Task: estimate the r²SCAN+U+rVV10, without spin-orbit coupling, over all directions result for barium hexafluorotitanate [Fm-3m, #225].
Answer: average electron effective mass 7.64 mₑ

Task: estimate the HSE06 with independent particles result for Tl2MoF5 [C2/c].
Answer: constringence from HSE06 hybrid-functional bands 27.1, electronic contribution to the relative permittivity from HSE06 bands at the independent-particle level 3.17 and α_HSE06(193 nm) 65.79 per μm

Q: What does HSE06, on the structure from r²SCAN+U give for TiLiNa2F6 [P2_1/c, #14]?
A: The electronic part of the relative permittivity (ε_el) is 2.05.

Q: What does linear response in r²SCAN give for Sc2SeS [R-3m, #166] (spin-orbit: if heavy)?
A: The electron-phonon coupling strength is 0.49.